1. ordered InSe0.5S0.5, two-dimensional structure: GGA-PBEsol lowest zone-centre optic mode frequency (negative when imaginary) 39.54 cm^-1
2. VMo2CrN4 in P-6m2, +5.4% shear strain between [11-20] and [0001]: WC electronic density of states near the Fermi level (within about 0.2 eV) 0.469 states/eV per atom